We ran r²SCAN on Cu3Pt2Y (space group Imm2, orthorhombic) and found that its DOS within ~0.2 eV of EF is 0.228 states/eV per atom, its orientationally averaged unscreened plasma frequency is 3.678 eV and its orientation-averaged ρλ product is 23.09 10⁻¹⁶ Ω m².